First-principles data

## IrRhCoCu (P3m1)
DFT-PBEsol results
density of states N(E) averaged over approximately EF ± 0.4 eV: 1.029 states/eV per atom
DOS spin polarization near EF: 5.45 %
largest local spin magnetic moment μ_spin: 1.845 μB

## Hf₃S₃Se₂Te (R3), atomically thin sheet, 2 monolayers
HSE06+D3 results
remark: doubtful
CBM depth below vacuum: 4.8 eV